Computed values

Q: What does r2SCAN on r2SCAN+rVV10 geometries give for an F atom (bonded to 3 W of the surface; one of 2 alike) of reacted SF4 (split into S (on W) and 4 × F (on W)) on clean W(110) (coverage 0.88 per nm²) (remark: other products may be lower)?
A: The Bader charge of F (ground state) is -0.74 e, the Bader charge of F (with the core hole, counting its charge) is -0.07 e, the adsorbate's gain of Bader electrons with the core hole (which overstates the charge transfer) is 0.43 and the range of the initial-state F 1s shifts over the like atoms (highest less lowest) is 0.20 eV.

Q: What does r2SCAN on r2SCAN+rVV10 geometries give for an F atom (bonded to C, and to Mo of the surface) of intact adsorbed CF2 on (110) surface of molybdenum with a 2×1 superstructure of oxygen in threefold hollows at half-monolayer coverage (coverage 0.89 per nm²)?
A: The Bader charge of F (ground state) is -0.65 e, the Bader charge of F (with the core hole, counting its charge) is 0.00 e and the adsorbate's gain of Bader electrons with the core hole (which overstates the charge transfer) is 0.62.